Q: What does rev-vdW-DF2 give for adsorbed NO on Al/Cu-terminated θ-CuAl2(101) (cell cross-section 1.41 nm^2) (remark: the surface itself rearranges)?
A: The work function at a coverage of 4.3 per nm² is 4.84 eV, the average net Bader charge on each adsorbate at 4.3 nm^-2 is -2.36 e, the work function at a coverage of 5.7 per nm² is 4.82 eV and the average net Bader charge on each adsorbate at 5.7 nm^-2 is -2.35 e.

Task: estimate the rev-vdW-DF2 result for CH adsorbed on Rh(100) (cell cross-section 1.16 nm^2).
Answer: work function at a coverage of 6.9 per nm² 4.42 eV, average net Bader charge on each adsorbate at 6.9 nm^-2 -0.43 e, work function at a coverage of 7.7 per nm² 4.33 eV, average net Bader charge on each adsorbate at 7.7 nm^-2 -0.41 e, work function at a coverage of 8.6 per nm² 4.24 eV and average net Bader charge on each adsorbate at 8.6 nm^-2 -0.39 e